Compound; Symmetry; Case; Functional; Result
Re1 V4; I4/m; in the Ta4Re lattice; r2SCAN meta-GGA; "average nearest-neighbour interatomic distance 2.749 angstrom; mean bond length between the V site and its 14 nearest neighbours 3.017 angstrom"
C10H12N2O8S2; P-1; pressure: 1 GPa; HSE06+D3(BJ); calculated Eg 5.09 eV
Rb3NbSe3Te; Cc; -; DFT-LDA; calculated Eg 1.65 eV
Ag3 Ni5; Cmmm; -; HSE06 hybrid DFT; net spin moment 0.63 μB per atom
Pd6 Sb1 Sc1; P4/mmm; +2.4% biaxial strain parallel to (100); GGA-PBEsol; volume per atom 16.1 A^3/atom
Cu4NpO5; I4/m; -; GGA-PBEsol; formation energy -1.10 eV atom⁻¹
Ca3 Mg1 N2 P2 Zn2; Pm; -; r2SCAN meta-GGA; volume per atom 17.7 A^3/atom
Ba2 Hg1 Mo1 O6; Fm-3m; -; DFT-LDA; electron effective mass 2.73 m_0